Simulation summary

compound	space group	method	remark	alloy formation enthalpy from the Cmmm parent compounds Ca2SiSe4 and Ca2SiTe4 [meV per atom]
Ca2SiTe2Se2	Cmmm	HSE	doubtful: it includes the strain energy of another functional's geometry	68.73